Simulation summary

gaseous SiH3(NC4H8), name: (pyrrolidino)silane by G0W0@ωB97X-D3(BJ)//ωB97X-D3(BJ) => binding energy of occupied level 1, counted from the highest, with levels of like energy grouped 8.7 eV, binding energy of occupied level 2, counted from the highest, with levels of like energy grouped 11.9 eV, binding energy of occupied level 3, counted from the highest, with levels of like energy grouped 12.0 eV, binding energy of occupied level 4, counted from the highest, with levels of like energy grouped 12.2 eV, binding energy of occupied level 5, counted from the highest, with levels of like energy grouped 12.3 eV, binding energy of occupied level 6, counted from the highest, with levels of like energy grouped 12.6 eV
amorphous Si3N4 with 4.3 NH2 and 4.3 NH per nm², etch step (*N)2(*NH)Si(NH2) + HCl(g) → (*N)2(*NH)SiCl + NH3(g) (HCl replacing NH2), at the Si that starts bonded to N at 1.71, N at 1.71, N at 1.81 and N at 1.85 Å, whose 1.71 Å bond breaks, 1.16 nm² cell by transition-state theory on r2SCAN+rVV10 (remark: this method missed its lab check on barriers; a higher saddle may lie on the way; a proton is already shared or passed in the adsorbed state; its edge-sharing tetrahedra may be unusually reactive; one patch of a glass that a learned potential made; one site of one small amorphous model; the saddle covers only a later part of the step; the surface is metastable, as it has a lower form) => log₁₀ of the surface reaction rate constant k (s⁻¹) from the adsorbed state at 25 °C -15.1, log₁₀ of the surface reaction rate constant k (s⁻¹) from the adsorbed state at 250 °C -3.1, log₁₀ of the surface reaction rate constant k (s⁻¹) from the adsorbed state at 600 °C 3.2
polar Pca2₁ phase of ZrO₂ with 6.25 cat.% La and compensating vacancies on 1.56% of O sites, (001) film at +3% biaxial strain, one quasi-random Zr30La2O63 cell, uniform polarization reversal with oxygen crossing the cation planes, through Pbcm by DFT-LDA (remark: not checked against measurements) => energy barrier to polarisation reversal, ΔEb 125.6 meV per formula unit, energy difference between the reversed and initial states at fixed dopant positions 5.9 meV per formula unit, spontaneous polarization Ps (half the switched charge along c) 68.8 μC/cm2
glassy Zn₂SiO₄, reaction Zn-O + HCl → Zn-Cl + H-O of one molecule with one Zn-O bond, at one 1.87 Å bond picked as typical, with the attacked Zn bonded to 4 O, and the leaving O to 1 Si and 2 Zn at angles of 111° and 127° to the bond by PBE0-D3(BJ) on r2SCAN+rVV10 geometries (remark: the same calculation in r2SCAN+rVV10 missed its lab check on reaction energies; a learned potential made the glass; other bonds change too; the search is unsure in glasses with a metal; the molecule falls apart with no barrier; the attacked bond doesn't fully break; includes a lasting rearrangement of the glass) => reaction energy ΔE referenced to the isolated molecule and the bare glass, negative if favorable -0.10 eV
the reaction AlI3* → AlI2* + I* on Al-terminated Al3Ta(110) precovered with 8.6 CH3O per nm², 1.4 nm² cell by rev-vdW-DF2 (remark: this method missed its lab check on clean surfaces' barriers; the layer has a lower arrangement that the search missed; the surface itself rearranges; only an estimate, as no saddle converged) => ETS − E(gas-phase reactant) 0.26 eV
hydroxylated low-cristobalite SiO₂(101) with 4.9 non-geminal silanols per nm², etch step (*O)2SiF2 + HF(g) + NH3(g) → (*O)SiF3 + *OH + NH3(g) (HF breaking the Si-O back bond, with NH3 as the proton's relay; once the site has reacted with 1 HF), 1.63 nm² cell by r2SCAN+rVV10 (remark: not checked against measurements; a proton is already shared or passed in the adsorbed state) => coadsorption energy of the two molecules before reaction (negative = bound) -1.74 eV
hydroxylated rutile SnO₂ (110) surface with terminal and bridging OH densities of 4.7 and 4.7 nm⁻² respectively, reaction OH* + AcOH → OAc* + H2O (surface group's replacement), 1.29 nm² cell by r2SCAN+rVV10 (remark: not checked against measurements; sensitive to the slab's thickness) => activation barrier from the adsorbed state 0.94 eV, transition-state energy relative to the separated reactants 0.19 eV, backward barrier from the adsorbed products 0.67 eV
the reaction CoH* + H* → Co* + H2* on Co(0001) by r2SCAN+rVV10//rev-vdW-DF2 (remark: the same calculation in rev-vdW-DF2 missed its lab check; the saddle is only one stage's, and another may be higher; DFT didn't follow the whole path) => activation barrier from reactants adsorbed at infinite separation 1.14 eV
wurtzite AlN with O on 6.25% of the anion sites and compensating vacancies on 2.08% of the cation sites, (0001) film at +1% biaxial strain, Al47N45O3 cell, uniform polarization reversal through the layered hexagonal structure by r2SCAN+rVV10 (remark: this method missed its lab check; real films switch at far lower fields) => theoretical intrinsic coercivity from the steepest slope of the polarization-reversal path, forward 34.1 MV/cm, intrinsic coercive field from the maximum slope of the switching path, backward 34.2 MV/cm
wurtzite Al₀.₆₇Sc₀.₃₃N co-doped with Ca (2.08% of cation sites) and Si (2.08% of cation sites), stress-free, one quasi-random Al30Sc16SiCaN48 cell, lowest unconstrained path found for polarization reversal in 48 formula units by r2SCAN+rVV10 (remark: not checked against measurements) => energy barrier to polarisation reversal, ΔEb 69.8 meV per formula unit
one N atom on free-standing 1H-MoS₂ monolayer containing one O_S substitution in the upper S sublayer by transition-state theory on RPBE-D3(0) on r2SCAN+rVV10 geometries (remark: not checked against measurements; the atom probably desorbs more easily than it passes; rough, by a factor of ten or more; no tunnelling) => decadic log of the permeation rate constant (s⁻¹) from the landing site, approach from above, 25 °C -19.6, decadic log of the permeation rate constant (s⁻¹) from the landing site, approach from above, 400 °C -1.9
H₂(ads) → 2 H(ads) on Mo(110) covered with 1.8 CH₂CHCHCH₂ nm⁻², 1.12 nm² cell by optB88-vdW//rev-vdW-DF2 (remark: not checked against measurements; the layer has a lower arrangement that the search missed) => ΔrE for separately adsorbed species -1.11 eV
polar orthorhombic (Pca21) HfO₂ with Ba on 3.12% of the cation sites and Ta on 6.25% of the cation sites, stress-free, one quasi-random Hf29Ta2BaO64 cell by r2SCAN+rVV10 => mean strain-clamped static permittivity, electronic plus ionic 22.5, static dielectric tensor component ε11 at fixed strain, with 1 along the long axis a 20.2, static relative permittivity εr along the b axis at constant strain 25.0, ε33^S (static, polar axis c) 22.5
gaseous InCl2(NMe3), name: dichloro(trimethylamine)indium by binary-encounter-Bethe (BEB) theory on G0W0 levels//ωB97X-D3(BJ) (remark: this method missed its lab check) => maximum of the total ionization cross section σ_ion(E) for electron collisions 22.6 Å²
amorphous In-Zn-O with In:Zn = 1:5, Zn atom (bonded to 4 O; 2.97 Å from the defect) at interstitial H (charge +1; as a hydroxyl; nearest metals Zn at 2.3 Å, Zn at 2.4 Å, Zn at 2.8 Å, Zn at 2.8 Å and Zn at 2.8 Å) by r²SCAN (remark: such values missed their lab check; a learned potential made the glass) => nuclear quadrupole coupling constant C_Q of ⁶⁷Zn 12.3 MHz, quadrupolar asymmetry 0.88
polar Pca2₁ phase of Hf₀.₅Zr₀.₅O₂ with 3.12 cat.% Sr and compensating vacancies on 1.56% of O sites, (111) film at -3% biaxial strain, one quasi-random Zr16Hf15SrO63 cell, lowest unconstrained path found for polarization reversal in 32 formula units by r2SCAN+rVV10 (remark: not checked against measurements) => energy barrier to polarisation reversal, ΔEb 22.3 meV per formula unit